First-principles data

triclinic C2N2Se2Sn (P-1), on the lattice of SnC2N2S2 by DD-r²SCANH -> calculated energy band gap 3.11 eV
orthorhombic Ag2Pt6Zn (Fmmm), +3.6% biaxial strain in the (001) plane by HISS -> volume per atom 15.7 Å^3/atom
cubic AuMgY2 (Fm-3m) by DFT-HSE06 -> calculated energy band gap 0.00 eV
orthorhombic Ni10Se4SiSn (Cmmm), -2.4% uniaxial strain along [001] by rev-vdW-DF2 -> electronic density of states near the Fermi level (within about 0.4 eV) 0.601 states/eV per atom, energy relative to the unstrained structure 3.777 meV/atom, axial stress under uniaxial loading (tensile positive) -3.646 GPa
monoclinic Cd2O8Zr3 (C2/m), +1% biaxial strain in the (010) plane by DFT-PBEsol -> volume per atom 14.3 Å^3/atom
hexagonal C2GaNb3 (P6_3/mmc) by SevenNet-0 (machine-learned potential) -> C44 69.06 GPa, isotropic Poisson ratio (VRH) 0.347, isotropic aggregate VP 6.036 km/s, speed of sound (shear waves, polycrystal) 2.921 km/s, Debye temperature ΘD from the average sound velocity 408.5 K
tetragonal AlGa6Mg (P4/mmm), at 5 GPa by HSEsol -> volume per atom 16.2 Å^3/atom
tetragonal CaCoSb2 (P4/nmm), at 2 GPa by DFT-r2SCAN (remark: doubtful) -> volume per atom 22.6 Å^3/atom